| Crystal | Symmetry | Functional | Result |
|---|---|---|---|
| LiHP2O6 | C2/c | DFT-r2SCAN | ρ 2.33 g/cm³; E_compound − E_competing phases 18 meV/atom; E_coh per atom 4.93 eV per atom |
| CrAlB | Cmcm | DFT-r2SCAN | ρ 4.91 g/cm³; E_compound − E_competing phases 1 meV/atom; E_coh per atom 4.75 eV per atom; total density of states (TDOS) at EF 0.27 per eV per atom |